Calculated properties

crystal, space group, case, functional, remark, result
tetragonal intermetallic Ti₄Mn₂BeOs, "P4/mmm, tetragonal", -, DFT (PBE), -, calculated band gap Eg 0.00 eV
tetragonal ordered CsI₀.₅Br₀.₅, "I4/mmm, tetragonal", "Te_Br center, under -0.8% of biaxial strain in the (001) plane, 1 in 8", PBE+D3, -, total spin magnetic moment of the cell 1 μ_B; largest single-site spin moment (m_max) 0.727 μ_B
ScAl2GaO6, R3, -, WC, -, electron effective mass 0.43 m0
trigonal Zn₃Cd₃S₄Se₂, "P3m1, trigonal", "Cl_S center (site 1 of 4), 1 in 12", r2SCAN meta-GGA, doubtful: it includes the strain energy of another functional's geometry, ΔE_sub 1.11 eV
monoclinic ordered GaP₀.₇₅As₀.₁₂₅Sb₀.₁₂₅, "Cm, monoclinic", -, MACE-MPA-0 (machine-learned potential), -, E_f -0.36 eV/atom
tetragonal intermetallic LuCoGa₅, "P4/mmm, tetragonal", -, r2SCAN meta-GGA, -, electronic density of states near the Fermi level (within about 0.4 eV) 0.283 states/eV per atom
L12 Fe₃Ge, -, "(111) face, 10.5 Å film", r2SCAN meta-GGA, -, net spin moment 1.94 μB/atom
rhombohedral BiSbTe₃, "R3m, rhombohedral", "ultrathin sheet, 3 layers", PBEsol+D3(BJ), doubtful: it includes the strain energy of another functional's geometry, cleaving energy 0.74 J/m^2
GeBi2S2Te2, R-3m, "(10-11) surface, 10.6 Å film", r2SCAN meta-GGA, doubtful: the gap is so narrow that the bands may be crossed or inverted, calculated band gap Eg 0.11 eV
W4S3Se4Te, Cm, -, r²SCAN+D3(BJ), -, length of lattice vector a 26.79 Å; b-axis lattice constant 3.277 Å; length of lattice vector c 5.664 Å; mass per unit volume 8.707 g/cc; mean nearest-neighbour (NN) spacing 2.473 Å; angle β between the conventional lattice vectors a and c 102.0 degrees
PdNi2, P-3m1, "(10-10) surface, 6.9 Å film", DFT (PBE), -, vacuum work function 4.84 eV
trigonal ordered Ba₀.₅Sr₀.₅Si₂, "P3̄m1, trigonal", -, r2SCAN meta-GGA, -, electronic density of states near the Fermi level (within about 0.4 eV) 0.228 states/eV per atom
cobalt silicide CoSi₂, -, "(110) surface slab, about 8 Å thick, with Cu for the outermost Si", DFT (PBEsol), -, net spin moment 0.08 μB/atom
rhombohedral ordered In₀.₅Ga₀.₅Te₀.₇₅S₀.₂₅, "R3m, rhombohedral", -, MACE-MPA-0+D3(BJ) (machine-learned potential), -, bulk modulus 25 GPa
orthorhombic HfPN₃, "Amm2, orthorhombic", "As_P center, 1 in 6", DFT (PBEsol), -, ΔE_sub 2.49 eV
rhombohedral ordered Rb₀.₅K₁.₅SeBr₃Cl₃, "R3m, rhombohedral", -, r²SCAN+rVV10, doubtful: it includes the strain energy of another functional's geometry, E_f -1.28 eV/atom
trigonal ordered Sn₀.₂₅Si₀.₇₅, "P3m1, trigonal", "(112̄0) face, 8.0 Å film, hydrogen-capped", r2SCAN meta-GGA, -, film thickness t between the outermost non-hydrogen atom centers 6.319 Å; shortest distance between non-H atoms 2.359 Å
orthorhombic ordered TiGa₀.₅Al₀.₅, "Pmmm, orthorhombic", -, DFT (PBEsol), -, atomic volume 15.4 Å3/atom
orthorhombic ordered Sn₀.₅Si₀.₅O₂, "C222₁, orthorhombic", "N_O center (site 1 of 2), 1 in 16", DFT (PBE), doubtful, largest single-site spin moment (m_max) 0.549 μ_B
hexagonal CdPbSSe, "P6₃mc, hexagonal", -, HSE06@PBE, -, calculated band gap Eg 1.69 eV
trigonal lanthanum lutetium oxide LaLuO₃, "P3m1, trigonal", -, MACE-MPA-0+D3(BJ) (machine-learned potential), -, lowest q = 0 optical phonon frequency ν_opt (minus sign if imaginary) 85.65 cm-1
intermetallic MoPt, -, "(100) surface slab, about 9 Å thick ({0001} on the underlying hexagonal axes)", DFT (PBE), -, length of lattice vector a 2.749 Å; b-axis lattice constant 4.968 Å; mean nearest-neighbour (NN) spacing 2.672 Å; thickness between the outermost atoms 6.741 Å
trigonal zirconium molybdenum oxide ZrMo₂O₈, "P3̄m1, trigonal", "ultrathin sheet, 2 layers", DFT-LDA, -, electron effective mass 0.58 m0
rhombohedral intermetallic AuAg, "R3̄m, rhombohedral", "(112̄0) face, 8.8 Å film", PET-OMat-S (machine-learned potential), -, specific surface energy 0.84 J/m^2